Co₂Fe₃Pt (P2/m, No. 10) by BLYP → electronic DOS in a window of about ±0.4 eV centered on the Fermi energy 1.020 states/eV per atom, DOS spin polarization near EF -63.09 %, largest local spin magnetic moment μ_spin 2.770 μ_B
Pt4GeSi3 (P21/m), Ag substituting for Pt (next to 2 Ge, 4 Pt and 4 Si), 12.5% Ag by DFT-LDA → electronic DOS in a window of about ±0.4 eV centered on the Fermi energy 0.297 states/eV per atom
Bi₃Se₄ (R3̄m, No. 166) by PBE+D3(BJ) (remark: doubtful) → electronic DOS in a window of about ±0.4 eV centered on the Fermi energy 0.350 states/eV per atom
Al₃Ti (C2/m, No. 12) by DFT (PBE) → electronic DOS in a window of about ±0.4 eV centered on the Fermi energy 0.357 states/eV per atom
β-Bi₂Pd, Bi_{Pd}×, 27-atom host supercell by PBE+D3(BJ) → electronic DOS in a window of about ±0.4 eV centered on the Fermi energy 0.436 states/eV per atom
B1 HfN by optB86b-vdW → electronic DOS in a window of about ±0.4 eV centered on the Fermi energy 0.308 states/eV per atom
Ag₃Cd₃In₂ (Fmmm, No. 69) by vdW-DF-C09 → electronic DOS in a window of about ±0.4 eV centered on the Fermi energy 0.324 states/eV per atom
O₈Ti₃W (Cmmm, No. 65), Bi_{Ti} (site 1 of 2), 1-in-6 replacement by DFT-LDA → electronic DOS in a window of about ±0.4 eV centered on the Fermi energy 0.422 states/eV per atom, DOS spin polarization near EF 6.54 %, total spin magnetic moment of the cell 0.612 μ_B, largest local spin magnetic moment μ_spin 0.296 μ_B